| Formula | Symmetry | System | Theory | Energy relative to the unstrained cell [meV/atom] | Mean in-plane stress, positive in tension [GPa] |
|---|---|---|---|---|---|
| trigonal Mg$_{2}$SeTe | P3m1 | -0.5% biaxial strain in the (0001) plane | DFT-LDA | 0.335 | -0.347 |